Computed values

BaPbHf2O6 (Pmm2) was studied in DFT-LDA (remark: doubtful: it includes the strain energy of another functional's geometry), where its energy of formation equals -3.26 eV/atom. Within GGA-PBEsol, MgZnSc4Se8 (F-43m, cubic) is found to have an energy of formation of -1.49 eV/atom. In2CrTeO8 (Cmmm) was studied in SOGGA11 (remark: doubtful: it includes the strain energy of another functional's geometry), where its energy of formation equals -1.08 eV/atom. SrNiO3 (P63mc) was studied in GGA-PBEsol, where its energy of formation equals -1.78 eV/atom.